Simulation summary

We ran HSE06 on r2SCAN geometries on a Zn atom (bonded to 4 O; 2.47 Å from the defect) (the higher in coupling of 2 such) at interstitial H (charge -1; as a hydroxyl; nearest metals Zn at 2.4 Å, Zn at 2.5 Å, Zn at 2.5 Å, Zn at 2.6 Å and In at 3.0 Å) in amorphous In-Zn mixed oxide with a molar In-to-Zn ratio of 2:1 (remark: such values missed their lab check; a learned potential made the glass; it may ionize in a larger cell; metals trap two of the electrons, and in HSE06 such forms are almost never as stable as charge +1) and found that its quadrupole coupling C_Q of ⁶⁷Zn is 15.0 MHz.